Computed values

tetragonal PbTiO3, (100)-plane biaxial strain: -1.5%
functional: WC
remark: without LO-TO splitting
highest phonon wavenumber at q = 0 (without LO–TO splitting): 574 cm^-1
measured: unstrained PbTiO3 (tetragonal, P4mm): highest zone-centre phonon = 794 cm⁻¹ (single crystal, A1(LO3) mode, Raman)

tetragonal SnZnO2 in P4mm, tetragonal
functional: PET-OMAD-S+D3(BJ) (machine-learned potential)
mean atomic volume: 15 A^3/atom

Sn4Se3S in Pm-3m
functional: r2SCAN
aggregate compressional wave velocity V_P: 4.103 km/s
speed of sound (shear waves, polycrystal): 2.317 km/s
θ_D from elastic constants: 257.5 K

orthorhombic Sr2CuTl2O6 in Cmce, orthorhombic
functional: MACE-MPA-0 (machine-learned potential)
bulk modulus K: 71 GPa

tetragonal ordered W0.5Mo0.5S3 in P4/mmm, tetragonal
functional: r2SCAN
electronic density of states near the Fermi level (within about 0.2 eV): 0.604 states/eV per atom

MgZn4Se3Te2 in R3m
functional: SevenNet-l3i5 (machine-learned potential)
ΔH_f: -0.7 eV atom⁻¹

monoclinic HfO2, (010)-plane biaxial strain: -0.5%
functional: LDA
remark: doubtful
hole eff. mass (directional harmonic avg.): 2.721 m_e

infinite-layer SrFeO2, collinear AFM, moments changing sign from one (110) plane to the next
functional: optB88-vdW
net magnetization: 0.0 μ_B/atom

orthorhombic SnF2Br2 in Cmmm, orthorhombic, (010)-plane biaxial strain: +2.4%
functional: optB86b-vdW
computed band-gap energy: 1.3 eV

Ge2SSe in R-3m, at 6 GPa
functional: PBE
lattice constant a: 3.814 Å
length of lattice vector c: 18.63 Å
density: 5.441 g/cc
avg. NN distance r_NN: 2.674 Å
minimum distance from Se to its nearest neighbors: 2.735 Å
maximum distance from Se to its first-shell neighbors: 2.735 Å

GeSi3O8 in Cmmm, -0.8% biaxial strain in the (001) plane
functional: LDA
m_e*: 0.50 m_e

orthorhombic ordered LiHgSnSb1.5As0.5 in Fmm2, orthorhombic
functional: PBEsol
computed band-gap energy: 0.0 eV

tetragonal Fe6PtNi in P4/mmm, tetragonal, uniaxially strained by -1.5% along [110]
functional: SCAN
electronic density of states near the Fermi level (within about 0.2 eV): 0.641 states/eV per atom
spin polarization around the Fermi energy: -63.99 %
maximum local spin moment: 2.943 μ_B

SnSi2O6 in C222, +0.8% biaxial strain in the (001) plane
functional: PBEsol
E(ε) − E(0): 0.560 meV per atom
average of the two in-plane principal stresses (tension taken as positive): 0.725 GPa

tetragonal SrAl2HfO6 in P4/mmm, tetragonal
functional: SevenNet-l3i5 (machine-learned potential)
ΔH_f: -2.9 eV atom⁻¹

MnCoNi6 in P4/mmm
functional: MEAM (force field)
C44: 109.9 GPa